{"formula": "tantalum niobium phosphide TaNb2P3", "sg": "P-6m2", "case": "neutral P on the Nb site, 24 atoms per supercell", "xc": "optB88-vdW", "electronic DOS in a window of about ±0.4 eV centered on the Fermi energy [states/eV per atom]": 0.385}